DFT results

- a free-standing (001) film of 6 cation layers cut from tetragonal (P42/nmc) ZrO2, indexed on a 3.6 × 3.6 × 5.2 Å cell, with 2 × (O replaced by NH) on each face per 26 Å² cell: one-shot HSE06 on r²SCAN+rVV10 orbitals and geometries (remark: this method missed its lab check; sensitive to the arrangement of H; the k-mesh can miss a band edge) ionisation energy from the bulk band edge (mean of both faces) 6.88 eV
- a free-standing (001) film of 5 cation layers cut from monoclinic (P21/c) Hf0.5Zr0.5O2, Hf and Zr in alternate planes, bare: one-shot HSE06 on r²SCAN+rVV10 orbitals and geometries (remark: not checked against measurements; the k-mesh can miss a band edge) ionisation potential referenced to the higher of the two faces' vacuum levels 8.09 eV, depth of the valence band maximum below the lower of the two surface vacuum levels 8.03 eV, depth of the conduction band minimum below the higher of the two surface vacuum levels 2.96 eV, electron affinity (EA) on the lower-vacuum-level side 2.90 eV, calculated band-gap energy (counting any surface states) 5.13 eV
- a free-standing (-111) film of 6 cation layers cut from monoclinic (P21/c) HfO2, bare, doped with 1 N for O and 1 F for O per 44 Å² cell, dopants in the middle layers: one-shot HSE06 on r²SCAN+rVV10 orbitals and geometries (remark: not checked against measurements; the k-mesh can miss a band edge) ionisation potential referenced to the higher of the two faces' vacuum levels 7.60 eV, depth of the valence band maximum below the lower of the two surface vacuum levels 7.47 eV, depth of the conduction band minimum below the higher of the two surface vacuum levels 2.27 eV, electron affinity (EA) on the lower-vacuum-level side 2.14 eV, calculated band-gap energy (counting any surface states) 5.33 eV